DFT results

In5P3As2 (Imm2)
functional: DFT (PBEsol)
bulk modulus: 62 GPa

tetragonal BaSrCa<sub>2</sub>Cu (P4/mmm, No. 123)
functional: DFT (PBEsol)
bulk modulus: 20 GPa

ZrMoSe2Te2 (P3m1)
functional: rVV10
bulk modulus: 36 GPa

CdAlSbS (R3m)
functional: DFT-LDA
bulk modulus: 60 GPa

hexagonal Zr<sub>3</sub>V<sub>3</sub>SiAs<sub>2</sub> (P-62m, No. 189)
functional: DFT (PBEsol)
bulk modulus: 165 GPa

tetragonal KNaLi<sub>2</sub>Se<sub>2</sub> (P4mm, No. 99)
functional: DFT (PBEsol)
bulk modulus: 28 GPa

hexagonal Au<sub>5</sub>Se (P-62m, No. 189)
functional: MACE-MPA-0 (machine-learned potential)
bulk modulus: 117 GPa

α-rhombohedral boron, at 7.5 GPa
functional: PET-OMAD-S (machine-learned potential)
bulk modulus: 216 GPa
measured: B (phase not stated) at ambient pressure: bulk modulus 178 GPa

monoclinic Sn<sub>2</sub>ZnO<sub>3</sub> (C2/m, No. 12)
functional: DFT (PBEsol)
bulk modulus: 48 GPa

trigonal HfMo<sub>2</sub>SiC<sub>4</sub> (P3m1, No. 156)
functional: HSE06 hybrid DFT
bulk modulus: 212 GPa

Cd3Hg3Se2Te2S2 (Cm)
functional: Stillinger-Weber (force field)
bulk modulus: 52 GPa

A15 Nb<sub>3</sub>Rh
functional: r2SCAN meta-GGA
bulk modulus: 215 GPa

rhombohedral Ga<sub>2</sub>O<sub>3</sub> (gallium oxide) (R-3, No. 148)
functional: PET-OMAD-S (machine-learned potential)
bulk modulus: 170 GPa
measured: Ga2O3 (β, C2/m): bulk modulus 202 GPa

rhombohedral ordered PtS<sub>1.75</sub>Te<sub>0.25</sub> (R3m, No. 160)
functional: r2SCAN meta-GGA
bulk modulus: 58 GPa

CdAs2 (I4122)
functional: DFT (PBEsol)
bulk modulus: 45 GPa

orthorhombic SrAgIn (Imm2, No. 44)
functional: PET-OMAD-S (machine-learned potential)
bulk modulus: 42 GPa

trigonal In<sub>4</sub>Al<sub>2</sub>N<sub>5</sub>P (P3m1, No. 156)
functional: PET-MAD-S 1.6 (machine-learned potential)
bulk modulus: 133 GPa

tetragonal Ni<sub>2</sub>CuSn (I-4m2, No. 119)
functional: DFT (PBEsol)
bulk modulus: 171 GPa

hexagonal CsBeAs (P-6m2, No. 187)
functional: vdW-DF3-opt1
bulk modulus: 41 GPa

orthorhombic TiRu<sub>2</sub>IrAl<sub>2</sub> (Cmmm, No. 65)
functional: optPBE-vdW
bulk modulus: 213 GPa

cubic MnNi<sub>3</sub>S<sub>4</sub> (P-43m, No. 215)
functional: DFT (PBEsol)
bulk modulus: 76 GPa

hexagonal SrCaNBr (P6<sub>3</sub>mc, No. 186)
functional: PET-MAD-S 1.6 (machine-learned potential)
bulk modulus: 52 GPa

hexagonal La<sub>2</sub>Ni<sub>3</sub>Ge (P-6m2, No. 187)
functional: HISS+SOC
bulk modulus: 92 GPa

LiAlS2 (I-42d)
functional: PET-OMat-S+D3(BJ) (machine-learned potential)
bulk modulus: 52 GPa